With r2SCAN+rVV10, we obtain for K3LuCl6 (R-3, rhombohedral) an energy of formation of -2.46 eV per atom.

Calculations on cubic sodium aluminum hexahydride with r2SCAN yield a bulk over shear modulus of 2.00, a longitudinal sound speed of 6.01 km/s, a transverse sound speed of 3.29 km/s, a mean sound speed of 3.67 km/s, a Debye temperature of 486 K and a minimum lattice thermal conductivity of 1.4 W/(m K).